SevenNet-l3i5+D3(BJ) (machine-learned potential) run on GaSeF (#58) finished: bulk modulus K = 28 GPa
PBEsol run on Cr₂Co₃Ir₃ (#69) (remark: doubtful) finished: bulk modulus K = 249 GPa
MACE-MPA-0 (machine-learned potential) run on Ta₃W₂C₅ (#71) finished: bulk modulus K = 374 GPa
r2SCAN run on Fe6In2SnPb3 (Imm2) (remark: not the ground state) finished: bulk modulus K = 72 GPa
PBEsol run on Ti₅MnPt₆ (#71) finished: bulk modulus K = 209 GPa
MACE-MPA-0 (machine-learned potential) run on CrFePd₃Pt₃ (#38) finished: bulk modulus K = 202 GPa
HSE06 run on CaMg2ZnN (P4/mmm) finished: bulk modulus K = 63 GPa
PBEsol run on HfNbMn₂ (#225) finished: bulk modulus K = 206 GPa
SevenNet-l3i5 (machine-learned potential) run on HfAu₅ (#65) finished: bulk modulus K = 139 GPa
MACE-MPA-0 (machine-learned potential) run on Zr2VFe3 (P63/mmc) finished: bulk modulus K = 152 GPa
HSE06 run on TiMo3N4 (P63/mmc) finished: bulk modulus K = 371 GPa
PET-OMat-S (machine-learned potential) run on FePdNi₃ (#2) finished: bulk modulus K = 175 GPa
PBEsol run on SrCuBi (#160) finished: bulk modulus K = 42 GPa
PBEsol run on RhAsP (P21/c) finished: bulk modulus K = 169 GPa
PBEsol run on TaNb₉ (#123) finished: bulk modulus K = 187 GPa
r2SCAN run on La₂AlGa (#63) finished: bulk modulus K = 58 GPa
PBEsol run on Al₄P₃As (#156) finished: bulk modulus K = 83 GPa
MACE-MPA-0 (machine-learned potential) run on Zr₆VSb₂ (#189) finished: bulk modulus K = 104 GPa
PBEsol run on Sc₄PdNi₃ (#166) finished: bulk modulus K = 121 GPa
rVV10 run on Ge₄Te₃Se (#166) finished: bulk modulus K = 27 GPa
PBEsol run on Hf4Ta4Ga3Si (P2) finished: bulk modulus K = 170 GPa
PBEsol run on VHfTaC₃ (#107) finished: bulk modulus K = 293 GPa
r2SCAN run on Pt₇ZnCu (#149) finished: bulk modulus K = 244 GPa
MACE-MPA-0 (machine-learned potential) run on Fe3Pt (I4/mmm) (remark: doubtful: it relaxed to a cell whose proportions differ from the given one's by over 8%) finished: bulk modulus K = 178 GPa
PBEsol run on MgIn₂Ga₂ (#127) finished: bulk modulus K = 49 GPa
EAM (force field) run on TiPd₄ (#87) finished: bulk modulus K = 151 GPa
MACE-MPA-0 (machine-learned potential) run on La₃BiO₃ (#12) finished: bulk modulus K = 73 GPa
r2SCAN run on KNa₂Au₃As₂ (#166) finished: bulk modulus K = 34 GPa
MACE-MPA-0 (machine-learned potential) run on MnCoPdAu₆ (#8) finished: bulk modulus K = 139 GPa
PET-OMAD-S (machine-learned potential) run on ScZn₂ (#191) finished: bulk modulus K = 81 GPa
SevenNet-l3i5 (machine-learned potential) run on Ca₅Ir₃S₁₂ (#189) finished: bulk modulus K = 56 GPa
r2SCAN run on Ag₂AlGaSTe₃ (#1) finished: bulk modulus K = 50 GPa